Computed values

crystal  system  theory  remark  result
a regular Si-O bond near the interface of SiO2 on Si(001)  0.7 Å into the amorphous SiO2 from interface 1, total charge 0, reaction: among the atoms of Si-O + H2, a step that breaks H-H and forms Si-H and O-H  RPBE  one path at one site in one model; not checked against measurements  energy change from the isolated neutral site and gaseous H2 to the initial state 0.65 eV; ΔEFS vs. neutral site + H2(g) 2.06 eV
clean (001) face of TiSi2 in the C54 structure  Si atom (bonded to 2 H and 2 N, and to Si of the surface) of intact adsorbed SiH2(NEt2)2, adsorption density 0.64 nm⁻²  r2SCAN ΔSCF on r2SCAN+rVV10 geometries  not checked against measurements; the thin slab distorts; the surface is metastable, as it has a lower form; partly dissociated, with a bond stretched by over 18%  core-level Si 2p3/2 binding-energy shift (relative to Si bonded to 2 H and 2 N in gaseous SiH2(NEt2)2, after adding the adsorbate-free surface's work function) -2.27 eV; initial-state part of the Si 2p3/2 shift (relative to Si bonded to 2 H and 2 N in gaseous SiH2(NEt2)2, after adding the adsorbate-free surface's work function) 0.58 eV; final-state (screening) part of the Si 2p3/2 shift (relative to Si bonded to 2 H and 2 N in gaseous SiH2(NEt2)2, after adding the adsorbate-free surface's work function) -2.85 eV
wurtzite-structure ZnS  variable-cell relaxation to zero stress  DFT (r2SCAN)  not checked against measurements  squared thickness-mode coupling factor k_t² 0.2 %
aqueous cleavage of the Si-O bond of Si(CH3)3-OSi(OH)3 (a cluster model of a silylated oxide or low-k film) by F⁻ with NH4⁺  3 extra explicit H2O, [preassociated etchant] = 1 M, associative mechanism  ωB97M-V/C-PCM//B3LYP-D4  this method missed its lab check  ΔGRC relative to isolated reactants (T = 25 °C) 16.2 kJ mol⁻¹; G(TS1) − G(separated reactants) for Si–F formation at 25 °C 79.0 kJ mol⁻¹; Gibbs free energy of the intermediate (adduct) relative to the separated reactants at 25 °C 76.2 kJ mol⁻¹; relative free energy of TS2 at 25 °C (Si-O cleavage, separated reactants taken as zero) 89.2 kJ mol⁻¹; Gibbs free energy change from the separated reactants to the product complex at 25 °C 52.3 kJ mol⁻¹
gas-phase reaction Al(C2H5)2(acac) → Al(C2H5)(acac) + C2H5  acac: acetylacetonate  CCSD(T)//PBE0-D3(BJ)  not checked against measurements  heat of reaction, ΔH, at 298 K 303.5 kJ mol⁻¹
a 4-layer stack of H-MoTe2 in AbA BcB AbA BcB stacking  sites lettered from the bottom, anions in capitals, doped by two symmetric gates, carriers at 300 K, atoms held fixed  DFT (LDA)  not checked against measurements  fraction of the 2DEG in layer 1 from the bottom at sheet density ns = 0.3×10¹³ cm⁻² 0.17; fraction of the 2DEG in layer 2 from the bottom at sheet density ns = 0.3×10¹³ cm⁻² 0.29; fraction of the 2DEG in layer 3 from the bottom at sheet density ns = 0.3×10¹³ cm⁻² 0.39; fraction of the 2DEG in layer 4 from the bottom at sheet density ns = 0.3×10¹³ cm⁻² 0.14; fraction of the 2DEG in layer 1 from the bottom at sheet density ns = 1×10¹³ cm⁻² 0.19; fraction of the 2DEG in layer 2 from the bottom at sheet density ns = 1×10¹³ cm⁻² 0.29
wurtzite AlN(0001) capacitor with short-circuited W(110) electrodes  12 cation planes thick, bcc W strained to fit the film, abrupt single-domain model, planes counted from the interface that the polarization points away from  r2SCAN+rVV10  not checked against measurements  polar cation–anion off-centring along the film normal in cation layer 1 0.60 Å; polar cation–anion off-centring along the film normal in cation layer 2 0.59 Å; polar cation–anion off-centring along the film normal in cation layer 3 0.60 Å; polar cation–anion off-centring along the film normal in cation layer 4 0.60 Å; polar cation–anion off-centring along the film normal in cation layer 5 0.60 Å; polar cation–anion off-centring along the film normal in cation layer 6 0.60 Å
the gas-phase protolysis IrCp(CO)2 + CH3OH → Ir(CH3O)(CO)2 + CpH  -  CCSD(T)//ωB97X-D3(BJ)  the same calculation in ωB97M-V missed its lab check on transition metals' reaction enthalpies  reaction enthalpy ΔHr (298 K) 162.2 kJ mol⁻¹